Calculated properties

With HSE06, we obtain for Cd1 O2 S12 Si4 Sr4 Zn1 (space group P-4) a CBM effective mass of 0.37 mₑ. Calculations on ZrMo2O8 (zirconium molybdate) (space group P-3m1) with r2SCAN0 yield a theoretical lowest direct bandgap of 5.668 eV.